DFT results

With ωB97M-V//ωB97X-D3(BJ), we obtain for the gas-phase dissociation TeH(NCO)⁻ → Te(NCO) + H⁻ (remark: not checked against measurements) an energy change on dissociation at 0 K of 3.40 eV.

Calculations on a Zr atom (bonded to 3 N and 5 C) of intact adsorbed ZrCp(NMe2)3 on bare CoSi2(111), ending in a Si-Co-Si trilayer (coverage 0.91 per nm²) with RPBE ΔSCF on r2SCAN+rVV10 geometries (remark: not checked against measurements; less sure for a transition metal in a compound) yield a core-level Zr 3d5/2 binding-energy shift (relative to Zr bonded to 3 N and 5 C in gaseous ZrCp(NMe2)3, after adding the adsorbate-free surface's work function) of 0.72 eV.

With transition-state theory on r2SCAN+rVV10, we obtain for the reaction SiMe3Cl → SiMe3* + Cl* (SiMe3Cl = chlorotrimethylsilane) on clean TiN(100) surface (surface cell area 1.16 nm², p = 10 Pa) (remark: this method missed its lab check on sticking probabilities; its electronic state is in doubt; the product can fall back, so it assumes a further step that takes 1 s) a log10 of net reaction events per site per second at 150 °C, disregarding competing reactions of -2.3, a log10 of net reaction events per site per second at 250 °C, disregarding competing reactions of -3.3, a log10 of net reaction events per site per second at 350 °C, disregarding competing reactions of -4.7 and a log10 of net reaction events per site per second at 450 °C, disregarding competing reactions of -5.7.

With HSE06 ΔSCF on r2SCAN+rVV10 geometries, we obtain for a C atom (in a molecule with no bond to the surface; bonded to H, O and C) of intact adsorbed MeCHO on amorphous SiO2 with 4.1 OH groups/nm² (surface coverage 0.69 nm⁻²) (remark: not checked against measurements; one small patch, and a learned potential made the glass; the surface is metastable, as it has a lower form; at best metastable, as a reacted form is lower; less sure, as electrons probably drifted into a level that the hole pulls down) a core-level C 1s binding-energy shift (relative to C bonded to H, O and C in gaseous MeCHO) of 0.46 eV.

With DFT (LDA), we obtain for wurtzite AlN with Zn on 16.7% of the cation sites and Hf on 16.7% of the cation sites ((0001) film at +1% biaxial strain, one quasi-random Al32Zn8Hf8N48 cell) (remark: not checked against measurements) an ε_⊥(0) relative to c at fixed strain of 10.00 and a κ_33 (static, fixed strain) of 14.22.

Calculations on the reaction Hf(NMe2)4 → C8H23HfN4* + H* (by C-H scission; Hf(NMe2)4 = tetrakis(dimethylamido)hafnium) at a full inhibitor layer of acetylacetone (enol) (bound by Hacac → C5H7O2* + ½ H2; 2.4 per nm²), less one molecule per cell, on bare Pt(111) (1.67 nm² cell, gas at 10 Pa) with transition-state theory on r2SCAN+rVV10 (remark: not checked against measurements; assumes that the H is carried off; with estimated vibrations) yield a log10 of net reaction events per site per second at 150 °C, disregarding competing reactions of 4.1, a log10 of net reaction events per site per second at 250 °C, disregarding competing reactions of 3.2 and a log10 of net reaction events per site per second at 350 °C, disregarding competing reactions of 1.8.

With r2SCAN-D4/SMD//B3LYP-D4, we obtain for the aqueous cleavage of the Si-N bond of Si(NH2)3-NHSiH3 (a cluster model of silicon nitride) by water (helped by NH3) (3 further explicit waters, etchant at 1 mol/L, associative path) (remark: this method missed its lab check) a ΔG of the reactant complex vs. separated reactants (25 °C) of 11.4 kJ mol⁻¹, a ΔG(INT) vs. separated reactants (adduct, 25 °C) of 49.2 kJ mol⁻¹, a free-energy change from the separated reactants to the second transition state (Si–N bond scission accompanied by hydrogen transfer) at 25 °C of 50.4 kJ mol⁻¹ and a ΔG of the product complex vs. separated reactants (25 °C) of -45.3 kJ mol⁻¹.

With PBE0-D3(BJ)/SMD//B3LYP-D4, we obtain for the aqueous cleavage of the Si-As bond of SiH2(OH)-AsH2 (a cluster model of arsenic-doped silicon) by HF (associative pathway, 3 additional explicit waters, etchant concentration 1 mol/L) (remark: this method missed its lab check) a ΔG of the reactant complex vs. separated reactants (25 °C) of 18.5 kJ mol⁻¹, a Gibbs activation energy ΔG‡ of TS1 measured from the separate reactants (2 H transfers with formation of the Si-F bond, 25 °C) of 55.1 kJ mol⁻¹, a ΔG(INT) vs. separated reactants (adduct, 25 °C) of 46.1 kJ mol⁻¹, a ΔG(TS2, Si–As cleavage + 2 H transfers) vs. separated reactants at 25 °C of 50.4 kJ mol⁻¹ and a ΔG of the product complex vs. separated reactants (25 °C) of -53.0 kJ mol⁻¹.